{"compound": "triclinic Nb₃W₂Mo₂", "space_group": "No. 2", "method": "r2SCAN meta-GGA", "calculated energy gap [eV]": 0.00}